{"formula": "a shorted capacitor of polar (Pca21) Hf0.5Zr0.5O2 (001) between W(110) electrodes", "case": "8 cation planes thick, ordered alloy, bcc W strained to fit the film, abrupt single-domain model, polarization counted from cubic fluorite, with W in place of all the outermost cations and 1 O added for each outermost cation at its top interface, polarized away from the top interface, at the interface that the polarization points toward", "xc": "r2SCAN+rVV10", "remark": "not checked against measurements; the film became distorted at an interface", "interfacial separation (outermost film cations to first electrode plane) [Å]": 2.58, "buckling of the first electrode layer [Å]": 0.34, "Q_Bader/A of the electrode's nearer half [e/nm²]": 0.07, "average Bader charge of the film's outermost O atoms [e]": -1.26, "Δz_max of the film's O beyond its outermost cations [Å]": 0.93}